Computed values

We ran LAK on r2SCAN geometries on an O atom (bonded to 1 In and 3 Zn; 3.02 Å from the defect) at an O vacancy holding one H (charge +1; as H on metal; the missing O was bonded to 2 In and 2 Zn; nearest metals Zn at 1.9 Å, In at 2.1 Å, In at 2.5 Å, Zn at 3.0 Å and Ga at 3.4 Å) in amorphous oxide with a metal composition of In:Ga:Zn = 1:1:2 (remark: such values missed their lab check; a learned potential made the glass; the sign means little, as η is near 1) and found that its ¹⁷O quadrupolar coupling constant C_Q is 1.10 MHz. When the etch step *RuOF + *F → RuOF2(g) (the Ru is an adatom, and takes F from the terrace) on Ru(0001) with 1.0 F/nm² on the terrace (1.01 nm² cell) is calculated with rev-vdW-DF2//r2SCAN+rVV10 (remark: not checked against measurements), the backward barrier from the adsorbed product state is 0.27 eV. We ran PBEsol on HSE06 geometries on the (V_Si–V_O) defect complex in HfSiO4 [I4_1/amd] (charge -3, spin 1/2, about Cs symmetry, nucleus: Hf with 7 O at 1.98 to 2.37 Å, 3.64 Å from the atom with the most spin) and found that its net spin within the atom's Voronoi cell is 0.204 electrons. When layer of I adatoms on the (100) surface of HfN with mixed Hf-N termination (1.03 nm² cell) is calculated with rev-vdW-DF2 (remark: not checked against measurements; lies above a mixture of thinner and denser layers in rev-vdW-DF2; the program warned about an electronic state), the mean energy of formation per adsorbate from I2(g) at 6.8 per nm² is -2.08 eV. We ran rev-vdW-DF2 on a bilayer of H-WSTe (Te-W-S from the bottom) on MoSe2 sliding from AbA BaB to AbA CbC stacking (sites lettered from the bottom, anions in capitals, strained to a common lattice) (remark: not checked against measurements) and found that its lattice constant is 3.320 Å, its change in the electrostatic potential step (top vacuum minus bottom vacuum) is 17.7 mV and its out-of-plane 2D switchable polarisation (magnitude of ΔPz/2) is 0.079 pC/m. We ran RPBE//rev-vdW-DF2 on surface-bound CHC on silicon-terminated NbSi2(10-12) (remark: the same calculation in rev-vdW-DF2 missed its lab check) and found that its formation energy referenced to gas-phase CH4 and H2 is 2.78 eV. We ran rev-vdW-DF2 on CH3OH on the (110) surface of molybdenum precovered with 5.3 bromine atoms per nm² (1.12 nm² cell) (remark: this method missed its lab check on clean surfaces; the layer rearranges into a higher form than its reference, and a lower one may exist) and found that its adsorption energy, with more negative values meaning stronger binding is -0.66 eV and its change in adsorbate binding energy from the clean surface (positive = weakened, negative = strengthened) is 0.18 eV. We ran transition-state theory on r2SCAN+rVV10 on the reaction O-H* + HfCp(NMe2)3 → O-Hf(C5H5)(NMe2)2* + HNMe2 (HfCp(NMe2)3 = (cyclopentadienyl)tris(dimethylamido)hafnium) at a full inhibitor layer of butyltrihydroxysilane (bound by Si(nBu)(OH)3 + OH* → SiC4H11O3* + H2O; 4.2 per nm²), less one molecule per cell, on amorphous HfO2 with 6.7 OH per nm² (1.19 nm² cell, gas at 10 Pa) (remark: not checked against measurements; a lower path may exist; from a constrained structure, not a true saddle; one patch of a glass that a learned potential made; the final products' energy is unknown; the reference layer relaxed to a lower form; with estimated vibrations) and found that its log10 of the net turnover frequency in s⁻¹ at 150 °C, neglecting competing reactions is -49.2, its log10 of the net turnover frequency in s⁻¹ at 250 °C, neglecting competing reactions is -41.2 and its log10 of the net turnover frequency in s⁻¹ at 350 °C, neglecting competing reactions is -35.7. We ran optB86b-vdW on r2SCAN geometries on dissolved Li in CoSi2 [Fm-3m] (rich limits set by the pure elements or spontaneous vacancies, ignoring other compounds) (remark: the same calculation in r2SCAN missed its lab check; this route is in doubt) and found that its Co-rich equilibrium activation enthalpy of diffusion via V_Si, with its most stable site as the zero of energy is 3.88 eV and its equilibrium activation energy Q for diffusion via Si vacancies in the Si-rich limit, measured from its lowest-energy site is 5.22 eV. When W_Ti in a-TiSi (mean over sites) is calculated with r2SCAN meta-GGA (remark: not checked against measurements; a learned potential made the glass; some hops differ from the host atom's; sites were chosen for an easy hop of the host's atom), the solute–vacancy binding energy for an adjacent Ti vacancy (positive = attraction) is -0.07 eV and the activation energy of the vacancy hop relative to that of Ti itself (difference in barriers minus vacancy binding) is 0.47 eV. We ran ωB97M-V//r2SCAN+rVV10 on the reaction Ge2H6(g) + H* → GeH3* + GeH4(g) (exchange with a surface group; the molecule's Ge atom gives one of its own H atoms to the leaving group, and takes the surface's) at a surface Si atom at a step's edge on H-covered Si(001)-2×1 with unrebonded SB steps (4.73 nm² cell) (remark: not checked against measurements) and found that its E_ads before reaction (negative = bound) is -0.43 eV, its ΔE_rxn from the separated reactants to the separated products is -0.04 eV, its reaction energy to the adsorbed product state, referenced to the separated reactants, before desorption is -0.31 eV and its desorption energy of the gas-phase product is 0.27 eV. When initially bare GaN(10-10), after adsorbing 4.1 HCl per nm² (0.99 nm² cell) is calculated with r2SCAN+rVV10, the mean Bader charge before modification of surface N bonded to 1 H of the added atoms is -1.59 e, the mean Bader charge of surface N bonded to 1 added H, after modification is -1.51 e, the pre-modification average N–Ga back-bond distance (bonds that remain unbroken) at surface N sites that bind 1 added H is 1.858 Å and the mean d(N–Ga) of intact back bonds, post-modification, surface N with 1 added H is 1.937 Å. We ran PBEsol on r2SCAN geometries on vacancy-assisted gallium migration in TiSi2 [Fddd] (on Si's site, paired with a vacancy of Si, axes a < b < c) (remark: not checked against measurements; activation energies built on it missed their lab check) and found that its activation energy for migration within the (001) plane is 0.72 eV, its upper bound on the 3D migration barrier is 0.83 eV and its energy of the highest solute–vacancy exchange transition state above the lowest-energy solute–vacancy pair is 0.67 eV. We ran HSE06 hybrid DFT on Se-substitutional B in freestanding ML 2H-MoSe2 (remark: such values missed their lab check) and found that its transition level ε(+/0) measured from the VBM is -0.10 eV, its transition level ε(+/0) measured down from the CBM is 2.08 eV, its defect level ε(+1/0) with respect to the vacuum level is -5.82 eV, its transition level ε(0/−) measured from the VBM is 0.76 eV, its transition level ε(0/−) measured down from the CBM is 1.22 eV and its defect level ε(0/-1) with respect to the vacuum level is -4.97 eV. When an O vacancy near the interface of amorphous Al2O3 on amorphous InGaZn4O7 (1.4 Å into the amorphous InGaZn4O7 from interface 2, at a site bonded to 2 In + 2 Zn, Fermi level at the VBM of amorphous InGaZn4O7, against O2 molecules) is calculated with HISS (remark: one site in one model; not checked against measurements), the E_f (q = +1) is 1.75 eV and the E_f (q = 0) is 4.34 eV. When a surface N atom (bonded to 5 Ti, and to Hf of the adsorbate; level with the adsorbate-free surface's top heavy atom) beside intact adsorbed HfF4 on clean TiN(100) (coverage 0.86 per nm²) is calculated with RPBE ΔSCF on r2SCAN+rVV10 geometries (remark: its lab check passed, but had no case like this), the binding energy of the N 1s photoemission line (zero at the Fermi level, calibrated using one measured line) is 397.68 eV and the ΔBE(N 1s) vs. the substrate peak is 0.46 eV.